[PBEsol+DMFT] FePtNi4 [C2/m], +5.4% shear strain between [001] and [010]: largest persistent d-electron local moment in the paramagnet = 2.592 Bohr magnetons, instantaneous d-shell moment (maximum over sites) = 2.805 Bohr magnetons